Computed values

According to DFT-r2SCAN, Sc7Sn3C2 (Cmmm) has a second-order elastic constant C44 of 22.4 GPa.

At the DD-RSH-CAM level, a H interstitial defect in SrCaSn (Pnma) (remark: further charges may be stable) shows a (+1/−1) defect level above the top of the valence band of 0.07 eV and a (+1/−1) defect level below the bottom of the conduction band of 0.54 eV.

According to r2SCAN + spin-orbit coupling, CrPt9Ga2 (P4/mmm) has a gallium orbital moment m_orb for S ∥ c of 0.002 μB, a μ_orb of Cr (spins ∥ [110]) of 0.137 μB and a μ_orb of Ga (spins ∥ [110]) of 0.002 μB.

According to r2SCAN with HSE06 band edges, a vacant O site in MgCd3O4 (P-43m) (in the growth that favours it most) (remark: further charges may be stable) has an E_form (E_F at midgap) of -0.42 eV.

At the HSE06 + spin-orbit coupling level, YCuSnSe2S (Cmcm) shows a Seebeck coefficient S (undoped, DOS scattering, 900 K) of 287 uV/K.

At the DFT-r2SCAN level, MnNiIrGa (I-4m2) shows an abs(C_Q) for Ga of 0.319 MHz and a highest-frequency Ga NQR line of 0.160 MHz.

At the DFT-r2SCAN level, LaAu2GeSi (I4mm) shows an abs(C_Q) for Au of 132 MHz and a highest-frequency Au NQR line of 70.7 MHz.

According to r2SCAN + spin-orbit coupling, C4H6MnO6 (P2_12_12_1) has an anisotropy constant K of 0.013 MJ/m³ and a magnetocrystalline energy of 0.012 meV per magnetic atom.

According to DFT-r2SCAN, SrAu2Al (Pnma) has a zz component of the Au electric-field-gradient tensor in its principal axis system of 28.3 ×10²¹ V/m² and an electric field gradient asymmetry η at the gold nucleus of 0.96.

At the DD-RSH-CAM level, a H interstitial defect in TlDySe2 (R-3m) (remark: 4f levels left out) shows a (+1/−1) defect level above the top of the valence band of 0.47 eV and a (+1/−1) defect level below the bottom of the conduction band of 1.36 eV.

According to HSE06 + spin-orbit coupling, the Ge–In0.4375Al0.5625As0.1875P0.8125 heterointerface grown on Ge(110) (remark: this method failed a lab check: barrier for electrons) has a conduction band offset ΔE_c (positive if lower in Ge) of 0.158 eV.

According to r2SCAN with HSE06 band edges, substitutional vanadium on the Cu site in SrCuSF (P4/nmm) (remark: further charges may be stable) has a (+2/+1) defect level above the top of the valence band of 0.86 eV and a (+2/+1) defect level below the bottom of the conduction band of 2.01 eV.

At the DFT-r2SCAN level, BaPt2Ga3 (Cmcm) shows a zz component of the Pt electric-field-gradient tensor in its principal axis system of -10.6 ×10²¹ V/m² and an electric field gradient asymmetry η at the platinum nucleus of 0.21.

At the r2SCAN with HSE06 band edges level, a Hf-on-Ca antisite defect in Ca2Al2Hf2O9 (Pbcn) shows a (−1/−2) defect level below the bottom of the conduction band of 0.31 eV.

At the r2SCAN with HSE06 band edges level, substitutional vanadium on the Ti site in Bi4Ti3O12 (Pc) (site 2a at 0.58 0.25 0.36, in the growth that favours it most) shows an E_form (E_F at midgap) of -0.05 eV.

At the DFT-HSE06 level, CoPa4O10 (I4/m) shows a computed band-gap energy of 0.16 eV.

According to DD-RSH-CAM, a H interstitial defect in Ag2Ti4O9 (C2/m) has a (0/−1) defect level below the bottom of the conduction band of 0.22 eV.

According to DFT-r2SCAN, SrAl2Sb2O7 (R32) has a √⟨u²⟩ per Cartesian component for Sr at 298 K of 0.098 Å, a √⟨u²⟩ per Cartesian component for Al at 298 K of 0.087 Å, a √⟨u²⟩ per Cartesian component for Sb at 298 K of 0.090 Å and a √⟨u²⟩ per Cartesian component for O at 298 K of 0.111 Å.

At the r2SCAN + spin-orbit coupling level, YCo4Sb2 (P42/mnm) shows an yttrium orbital moment m_orb for S ∥ c of -0.012 μB and a m_orb(Y) for M ∥ a of -0.007 μB.

According to r2SCAN+rVV10 with HSE06 band edges, W on As's site in CuAsO4 (C2/m) has a zero-phonon transition energy for hole capture by the q = 0 defect of 1.37 eV, a relaxation energy for hole capture in charge state 0 of 0.18 eV, an average phonon energy ⟨ħω⟩ for hole trapping at a defect of charge 0 of 66 meV, a luminescence band maximum for radiative capture of a hole by the defect with charge 0 of 1.19 eV and a 300 K emission peak width (FWHM) for capture of a VBM hole by the 0 charge state of 0.28 eV.

At the DFT-r2SCAN level, Ba3Np2O4N3 (P-1) shows a Ba 5p orbital occupancy per atom of 5.9, a barycentre of the filled part of the Ba 5p band referenced to the valence band edge E_v of -12.79 eV, a Np 6d orbital occupancy per atom of 1.8, a barycentre of the filled part of the Np 6d band referenced to the valence band edge E_v of -3.89 eV, a Np 5f orbital occupancy per atom of 3.8 and a barycentre of the filled part of the Np 5f band referenced to the valence band edge E_v of -1.66 eV.

At the DFT-r2SCAN level, Cu2Al2TeS3 (C2) (remark: signs depend on the cell's orientation) shows a r32 of 0.25 pm/V and a r12 of 0.11 pm/V.

According to r2SCAN+rVV10, NiAl(110) in contact with KCl(001) has an interface spacing of 3.41 Å.

At the DFT-r2SCAN level, the Mössbauer signal from 193Ir nuclei in Y3IrGa3 (C2/m) shows a quadrupolar splitting for Ir of -3.36 mm/s, a zz component of the Ir electric-field-gradient tensor in its principal axis system of -20.7 ×10²¹ V/m² and an electric field gradient asymmetry η at the iridium nucleus of 0.57.

At the HSE06 + spin-orbit coupling level, electrons in Sr2SnS3F2 (Pnma) shows a Seebeck coefficient at 600 K and a carrier concentration of 1e+18 cm⁻³ of -558 uV/K, a Seebeck coefficient at 600 K and a carrier concentration of 1e+19 cm⁻³ of -362 uV/K, a Seebeck coefficient at 600 K and a carrier concentration of 1e+20 cm⁻³ of -181 uV/K and a Seebeck coefficient at 600 K and a carrier concentration of 1e+21 cm⁻³ of -55 uV/K.

According to r2SCAN+rVV10, a cubic InP(100)/chalcopyrite MgGeAs2(001) junction (remark: not checked against measurements) has a valence band offset ΔE_v (positive if lower in MgGeAs2) of -0.15 eV.

According to DD-RSH-CAM, As vacancy in CdIn4As4S (R3m) (site 3a at 0 0 0.95) has a (+1/0) defect level above the top of the valence band of 0.56 eV and a donor ionization energy (+1/0) of 0.00 eV.

According to DFT-r2SCAN, MgHfPt2 (P4/mmm) has a zz component of the Hf electric-field-gradient tensor in its principal axis system of 1.07 ×10²¹ V/m².

At the DFT-r2SCAN level, YIrAl2 (Cmcm) shows a zz component of the Ir electric-field-gradient tensor in its principal axis system of -7.08 ×10²¹ V/m², an electric field gradient asymmetry η at the iridium nucleus of 0.69, an abs(C_Q) for Ir of 140 MHz and a highest-frequency Ir NQR line of 75.1 MHz.

According to DFT-r2SCAN, Na2Ti6O13 (C2/m) has a u_rms(Na) along a at 298 K of 0.143 Å, a root mean square displacement (RMSD) of Na along the crystallographic b axis at 298 K of 0.169 Å, a r.m.s. amplitude of thermal vibration of Na along the c-axis at T = 298 K of 0.294 Å, a u_rms(Ti) along a at 298 K of 0.071 Å, a root mean square displacement (RMSD) of Ti along the crystallographic b axis at 298 K of 0.064 Å and a r.m.s. amplitude of thermal vibration of Ti along the c-axis at T = 298 K of 0.069 Å.

According to r2SCAN + spin-orbit coupling, Cr2MnZn (P4mm) has an anisotropy constant K of -0.35 MJ/m³ and a magnetocrystalline energy of -0.042 meV per magnetic atom.

At the r2SCAN + spin-orbit coupling level, CoRhPt6 (P4/mmm) shows a cobalt orbital moment m_orb for S ∥ c of 0.079 μB, a rhodium orbital moment m_orb for S ∥ c of 0.024 μB, a μ_orb of Co (spins ∥ [110]) of 0.067 μB and a μ_orb of Rh (spins ∥ [110]) of 0.044 μB.